Simulation summary

[r2SCAN] an extra Cl atom in amorphous Mo2C, mean over cells (remark: not checked against measurements; an unconverged hop may be higher; a learned potential made the glass): zero-point correction to the activation energy of permeation (from Cl2 gas) = 0.03 eV